Calculated properties

According to rev-vdW-DF2, Ni(Me-amd)2 adsorbed on Ni(111) (Me-amd: N,N'-dimethylacetamidinate) has a nearest-neighbour distance from adsorbate Ni to surface Ni of 2.50 Å, a smallest bond length between N of the adsorbate and Ni of the surface of 1.94 Å, a smallest bond length between C of the adsorbate and Ni of the surface of 2.02 Å, a longest Ni–N bond in the adsorbed species of 1.95 Å, a longest C–N bond in the adsorbed species of 1.47 Å and a length of the C–C bond in the adsorbed state of 1.51 Å.